[PBEsol on HSE06 geometries] HZO in Pc, Zr vacancy defect (VZr), polar orthorhombic phase, Hf and Zr in alternate (001) planes, charge -1, spin 1/2, about C1 symmetry, nucleus: Zr with 7 O at 2.09 to 2.32 Å, 2.98 Å from the atom with the most spin (remark: the state is in doubt; the isotropic part is numerically unsure by about 3 MHz; the isotropic part lacks core polarization): ⁹¹Zr isotropic hyperfine coupling constant = -20.1 MHz